Simulation summary

| Crystal | Method | Formation energy from the elements [eV atom⁻¹] | measured |
|---|---|---|---|
| hexagonal tungsten monocarbide | DFT (r2SCAN) | -0.15 | formation enthalpy = -9.67 kcal/mol (α, 298.15 K) |